r2SCAN+rVV10 gives a Cu₂GaInSe₂Te₂(10-1) slab (No. 5) a surface energy of 0.76 J/m2. r²SCAN gives the (100) surface of L12 CoNi3 (Pm-3m) a surface energy of 2.41 J/m2. r²SCAN gives a GeNSc₂(21-30) slab (No. 194) a surface energy of 1.52 J/m2. r²SCAN gives an As₃Ni₅Sr(131) slab (No. 63) (spin polarisation off) a surface energy of 1.23 J/m2.